At the r²SCAN level, the (10-12) surface of SmAuGe in P63mc (remark: on the Au side of (10−12), next to Au and Sm) shows an energy of H2's fragments side by side in r2SCAN of -0.73 eV.

At the r²SCAN level, orthorhombic ordered V5Ge1.5Si1.5 (001) in Fmm2 (remark: on the first side of (001), next to Ge and V) shows an energy of H2's fragments side by side in r2SCAN of -0.79 eV.

At the r²SCAN level, the (011) surface of Sc7Co2Te2 in Imm2 (remark: on the second side of (011), next to Co and Sc) shows an energy of H2's fragments side by side in r2SCAN of -1.36 eV.

At the r²SCAN level, hexagonal WFeN2 (10-13) in P6_3/mmc (remark: on (10−13), next to W) shows an energy of H2's fragments side by side in r2SCAN of -2.32 eV.

According to r²SCAN, monoclinic SnIn2ZnSb4 (010) in Pc (remark: on (010), next to In and Sb) has an energy of H2's fragments side by side in r2SCAN of 0.54 eV.

According to r²SCAN, a (010)-oriented surface of hübnerite (manganese tungstate) (remark: on (010), next to O and W) has an energy of H2's fragments side by side in r2SCAN of 1.32 eV.

At the r²SCAN level, orthorhombic Mn2MoB4 (112) in Immm (remark: on (112), next to B, Mn and Mo) shows an energy of H2's fragments side by side in r2SCAN of -0.62 eV.

According to r²SCAN, orthorhombic yttrium orthoaluminate (010) in Pnma (remark: on (010), nearest to O and Y) has an energy of H2's fragments side by side in r2SCAN of -0.48 eV.